First-principles data

MACE-MPA-0 (machine-learned potential) predicts that CaAuO2 (space group C2/m) has a bulk modulus of 76 GPa. PBEsol predicts that Sr$_{5}$CaAg$_{4}$Hg$_{2}$ (space group C2/m) has a bulk modulus of 34 GPa. PET-OMat-S (machine-learned potential) predicts that Mg3ZnSe3Te (space group Pm) has a bulk modulus of 44 GPa. PBEsol predicts that Pd$_{10}$ZnAg (space group C2/m) has a bulk modulus of 190 GPa. MACE-MPA-0 (machine-learned potential) predicts that MgTiCuPt (space group F$\bar{4}$3m) has a bulk modulus of 122 GPa. PBEsol gives MgPd$_{2}$O$_{3}$ (space group Immm) a bulk modulus of 181 GPa. PET-OMAD-S (machine-learned potential) gives Pd$_{2}$AuZn$_{3}$ (space group P4/mmm) a bulk modulus of 146 GPa. HSE06 gives Rh$_{2}$PtCuAl$_{4}$ (space group R$\bar{3}$m) a bulk modulus of 190 GPa.